First-principles data

According to r²SCAN on HSE06 geometries, a nitrogen vacancy (VN) in GaN (gallium nitride) (charge 0, spin 1/2, about Cs symmetry, nucleus: Ga with 3 N at 1.94 to 2.00 Å, 2.96 Å from the atom with the most spin) (remark: the isotropic part lacks core polarization; in a test radical the isotropic part was over 25% off the all-electron value) has a ⁶⁹Ga isotropic hyperfine coupling of 700 MHz and a dipolar hyperfine coupling T(⁶⁹Ga) (A∥ = A_iso + 2T) of 28.9 MHz.

According to PBEsol on HSE06 geometries, an arsenic substitutional on oxygen (AsO) in β-Ga2O3 in C2/m (charge 0, spin 1/2, on the O site with 3 Ga at a mean 1.91 Å, about Cs symmetry, nucleus: Ga with 5 O at 1.94 to 2.17 Å and 1 As at 2.34 Å, 2.34 Å from the atom with the most spin, mean of 2 alike) (remark: this charge is never the stable one; the isotropic part lacks core polarization) has a ⁶⁹Ga isotropic hyperfine coupling of 90.5 MHz and a dipolar hyperfine coupling T(⁶⁹Ga) (A∥ = A_iso + 2T) of 6.94 MHz.

At the r²SCAN on HSE06 geometries level, a hafnium substitutional on indium neighboring a zinc vacancy (HfIn–VZn) in InGaZnO4 (indium gallium zinc oxide) in P2/m (Ga and Zn ordered in rows, charge 0, spin 1/2, on the In site with 6 O at a mean 2.19 Å, about C1 symmetry, nucleus: Ga with 5 O at 1.87 to 2.18 Å, 1.89 Å from the atom with the most spin) (remark: this charge is never the stable one; the isotropic part lacks core polarization; in a test radical the isotropic part was over 25% off the all-electron value) shows a ⁶⁹Ga isotropic hyperfine coupling of -99.0 MHz and a dipolar hyperfine coupling T(⁶⁹Ga) (A∥ = A_iso + 2T) of -1.22 MHz.